When the aqueous cleavage of the Ti-N bond of Ti(NH2)3-NHTi(NH2)3 (a cluster model of a nitrogen-rich nitride of Ti) by HF with H3O⁺ (3 further explicit waters, etchant at 1 mol/L, its parts already together, a path on which the metal first binds the new group) is calculated with B3LYP-D4/C-PCM (remark: this method missed its lab check; the vibrations don't confirm a saddle; a lower path may exist; the metal has fewer neighbors than in many solids, so may react far more easily than its film; the metal may hold too few waters; ωB97M-V's barriers on metals are below measured ones; forms with a further bridge, which can be much lower, were left out), the Gibbs free energy at 25 °C of the upper point relative to the lower point (points taken from the ωB97M-V barrier) is 112.0 kJ mol⁻¹. When HF-mediated Sc–O bond scission in the Sc2O3 model cluster Sc(OH)F(H2O)-OSc(OH)2(H2O) in water (3 further explicit waters, etchant at 1 mol/L, a path on which the metal first binds the new group) is calculated with B3LYP-D4/C-PCM (remark: this method missed its lab check; the metal has fewer neighbors than in many solids, so may react far more easily than its film; the metal may hold too few waters; ωB97M-V's barriers on metals are below measured ones; forms with a further bridge, which can be much lower, were left out), the Gibbs free energy at 25 °C of the upper point relative to the lower point (points taken from the ωB97M-V barrier) is 48.4 kJ mol⁻¹. When Ti silicate Si-O scission by F⁻(aq) (cluster model Si(OH)3-OTi(OH)3) (3 further explicit waters, etchant at 1 mol/L, associative path) is calculated with B3LYP-D4/C-PCM (remark: this method missed its lab check; the metal has fewer neighbors than in many solids, so may react far more easily than its film; the metal may hold too few waters; forms with a further bridge, which can be much lower, were left out), the Gibbs free energy at 25 °C of the upper point relative to the lower point (points taken from the ωB97M-V barrier) is 62.4 kJ mol⁻¹. When the splitting of the Si–O linkage of Si(NHSiH3)(OSiH3)(OH)-OSiH3 (a molecular model of silicon oxynitride) by HF acting with the H3O⁺ cation in aqueous media (3 further explicit waters, etchant at 1 mol/L, its parts already together, associative path) is calculated with B3LYP-D4/C-PCM (remark: this method missed its lab check), the Gibbs free energy at 25 °C of the upper point relative to the lower point (points taken from the ωB97M-V barrier) is 36.5 kJ mol⁻¹. When Si–Ge bond oxidation in SiHF2-GeH3 (SiGe model cluster) by aqueous HO2⁻ (3 further explicit waters, etchant at 1 mol/L, multistep oxidation) is calculated with B3LYP-D4/C-PCM (remark: this method missed its lab check; ωB97M-V's barriers for Ge and SiGe are far above those from measured etch rates), the Gibbs free energy at 25 °C of the upper point relative to the lower point (points taken from the ωB97M-V barrier) is 24.3 kJ mol⁻¹. We ran B3LYP-D4/C-PCM on the aqueous cleavage of the Si-O bond of SiF3-OSO2OH (a cluster model of SiO2 in sulfuric acid) by OH⁻ (3 further explicit waters, etchant at 1 mol/L, associative path) (remark: this method missed its lab check) and found that its Gibbs free energy at 25 °C of the upper point relative to the lower point (points taken from the ωB97M-V barrier) is 21.1 kJ mol⁻¹. When the aqueous oxidation of the Si-P bond of SiH2(OH)-PH2 (a cluster model of phosphorus-doped silicon) by HO2⁻ (3 further explicit waters, etchant at 1 mol/L, multistep oxidation) is calculated with B3LYP-D4/C-PCM (remark: this method missed its lab check), the Gibbs free energy at 25 °C of the upper point relative to the lower point (points taken from the ωB97M-V barrier) is 43.4 kJ mol⁻¹. We ran B3LYP-D4/C-PCM on the aqueous cleavage of the Si-N bond of Si(NH2)2(OH)-N(SiH3)2 (a cluster model of silicon nitride) by HF (3 further explicit waters, etchant at 1 mol/L, associative path) (remark: this method missed its lab check; probably overstates the barrier, as another protonated group would leave first; another path, with a much lower barrier, may be taken instead; ωB97M-V's Si-N barriers are far below those from measured etch rates) and found that its Gibbs free energy at 25 °C of the upper point relative to the lower point (points taken from the ωB97M-V barrier) is 68.7 kJ mol⁻¹. We ran B3LYP-D4/C-PCM on the aqueous cleavage of the Si-Si bond of SiH(NH2)2-SiH3 (a cluster model of silicon-rich nitride) by HF2⁻ (3 further explicit waters, etchant at 1 mol/L, associative path) (remark: this method missed its lab check; probably overstates the barrier, as another protonated group would leave first) and found that its Gibbs free energy at 25 °C of the upper point relative to the lower point (points taken from the ωB97M-V barrier) is 68.1 kJ mol⁻¹. We ran B3LYP-D4/C-PCM on the aqueous cleavage of the Ge-H bond of GeH(GeH3)2-H (a cluster model of germanium) by H3PO4 (3 further explicit waters, etchant at 1 mol/L, direct path with no adduct) (remark: this method missed its lab check; ωB97M-V's barriers for Ge and SiGe are far above those from measured etch rates) and found that its Gibbs free energy at 25 °C of the upper point relative to the lower point (points taken from the ωB97M-V barrier) is 145.3 kJ mol⁻¹. When Si(CH3)(OH)2–OH + HF·H3O⁺ (aqueous Si–O cleavage, low-k OSG cluster model) (3 further explicit waters, etchant at 1 mol/L, its parts already together, associative path) is calculated with B3LYP-D4/C-PCM (remark: this method missed its lab check), the Gibbs free energy at 25 °C of the upper point relative to the lower point (points taken from the ωB97M-V barrier) is 67.6 kJ mol⁻¹. When the cleavage of the germanium–hydrogen bond by aqueous F⁻ in germanium modeled as a GeH2(GeH3)–H cluster (3 further explicit waters, etchant at 1 mol/L, direct path with no adduct) is calculated with B3LYP-D4/C-PCM (remark: this method missed its lab check; ωB97M-V's barriers for Ge and SiGe are far above those from measured etch rates), the Gibbs free energy at 25 °C of the upper point relative to the lower point (points taken from the ωB97M-V barrier) is 173.4 kJ mol⁻¹. When the aqueous cleavage of the In-As bond of InCl2(H2O)-AsH2 (a cluster model of InAs) by HF (3 further explicit waters, etchant at 1 mol/L, a path on which the metal first binds the new group) is calculated with B3LYP-D4/C-PCM (remark: this method missed its lab check; the metal has fewer neighbors than in many solids, so may react far more easily than its film; the metal may hold too few waters; ωB97M-V's barriers on metals are below measured ones), the Gibbs free energy at 25 °C of the upper point relative to the lower point (points taken from the ωB97M-V barrier) is 58.9 kJ mol⁻¹. When aqueous Si–N cleavage in a silicon nitride cluster model (ring Si(OH)2NH(SiH2NH), site Si(OH)2-NH, etching species HF2⁻) (3 further explicit waters, etchant at 1 mol/L, associative path) is calculated with B3LYP-D4/C-PCM (remark: this method missed its lab check; ωB97M-V's Si-N barriers are far below those from measured etch rates), the Gibbs free energy at 25 °C of the upper point relative to the lower point (points taken from the ωB97M-V barrier) is 40.1 kJ mol⁻¹. We ran B3LYP-D4/C-PCM on the aqueous reaction Sn(OH)3-OSi(OH)3 + F⁻ (Sn–O cleavage, Sn silicate cluster model) (3 further explicit waters, etchant at 1 mol/L, a path on which the metal first binds the new group) (remark: this method missed its lab check; the metal has fewer neighbors than in many solids, so may react far more easily than its film; the metal may hold too few waters; ωB97M-V's barriers on metals are below measured ones; forms with a further bridge, which can be much lower, were left out) and found that its Gibbs free energy at 25 °C of the upper point relative to the lower point (points taken from the ωB97M-V barrier) is 34.9 kJ mol⁻¹. When the aqueous reaction of HCl with Ge(OH)3-NH2 (a model cluster for the oxidised surface of germanium nitride) that breaks the Ge–N bond (3 further explicit waters, etchant at 1 mol/L, its parts already together, associative path) is calculated with B3LYP-D4/C-PCM (remark: this method missed its lab check), the Gibbs free energy at 25 °C of the upper point relative to the lower point (points taken from the ωB97M-V barrier) is 32.7 kJ mol⁻¹.